Calculated properties

| crystal | space group | system | functional | remark | result |
|---|---|---|---|---|---|
| V3Si2O8 | P21/c | - | r2SCAN+U+rVV10 | - | magnetic moment 0.00 μB/atom |
| MgB2O4 | C2/c | - | HSE06 hybrid DFT | - | computed band gap 8.75 eV |
| C6H5ON2Cl | P21/c | - | HSE06+D3 | - | magnetic moment 0.00 μB/atom |
| CaMnO3 | Pnma | - | r2SCAN meta-GGA | - | volume 10.2 Å³/atom |
| CeBa₃S₇ | Imm2, orthorhombic | temperature: 300, mass of: S, mass: 79.0 | Boltzmann equation in r2SCAN+rVV10, with S's mass set to 79 | - | mean lattice thermal conductivity at 300 K by the Boltzmann equation in r2SCAN, with one element's mass changed 1.91 W/(m K); lattice thermal conductivity in its best direction at 300 K by the Boltzmann equation in r2SCAN, with one element's mass changed 2.23 W/(m K); lattice thermal conductivity in its worst direction at 300 K by the Boltzmann equation in r2SCAN, with one element's mass changed 1.53 W/(m K); ratio of the best direction's lattice thermal conductivity to the worst's at 300 K by the Boltzmann equation in r2SCAN, with one element's mass changed 1.45; mean lattice thermal conductivity with one isotope of each element at 300 K by the Boltzmann equation in r2SCAN, with one element's mass changed 1.92 W/(m K); mean width of the phonons, as a share of their frequency, at 300 K by the Boltzmann equation in r2SCAN, with one element's mass changed 1.57 % |
| Ni2FeSbO6 | R3 | - | r2SCAN+U | without scattering by spins | lattice thermal conductivity along a at 300 K by the Boltzmann equation in r2SCAN+U 13.71 W/(m K); lattice thermal conductivity along b at 300 K by the Boltzmann equation in r2SCAN+U 13.71 W/(m K); lattice thermal conductivity along c at 300 K by the Boltzmann equation in r2SCAN+U 14.15 W/(m K); lattice thermal conductivity in its best direction at 300 K by the Boltzmann equation in r2SCAN+U 14.15 W/(m K); mean lattice thermal conductivity with one isotope of each element at 300 K by the Boltzmann equation in r2SCAN+U 13.99 W/(m K) |
| CaSb₃ | P-1, triclinic | - | r2SCAN+rVV10 | - | magnetic moment 0.00 μB/atom |
| CuInSiSe4 | I-4 | - | DD-r2SCANH with spin-orbit coupling | - | excess of the least direct gap over the band gap by DD-r2SCANH 0.00 eV |